Simulation summary

[DFT-PBE] Ti2NbVO8 (space group Pmmm): total magnetic moment per atom = 0.14 Bohr magnetons per atom